Simulation summary

gaseous GaH3(OH2), name: aquatrihydridogallium by r²SCAN-D4//ωB97X-D3(BJ) (remark: not checked against measurements) -> vertical IP 10.03 eV, adiabatic ionization potential 9.01 eV, adiabatic electron affinity for forming the anion as weakly bound fragments 0.34 eV, vertical detachment energy of the anion (weakly bound fragments) 1.55 eV
gaseous La(OMe), name: methoxolanthanum by CCSD(T)//ωB97X-D3(BJ) (remark: not checked against measurements; not a one-electron transition, so may not be a spectrum's first strong band) -> vertical IP 5.50 eV
gaseous GeMe4, name: tetramethylgermane by B2GP-PLYP-D3(BJ)//ωB97X-D3(BJ) (remark: not checked against measurements) -> vertical IP 10.06 eV, adiabatic ionization potential 8.97 eV
gaseous Sc(SiMe3)Cl2, name: dichloro(trimethylsilyl)scandium by r²SCAN-D4//ωB97X-D3(BJ) (remark: not checked against measurements) -> vertical IP 7.83 eV, adiabatic ionisation energy to the rearranged cation 6.90 eV, VEA 1.39 eV, adiabatic electron affinity 1.69 eV, VDE (anion) 1.91 eV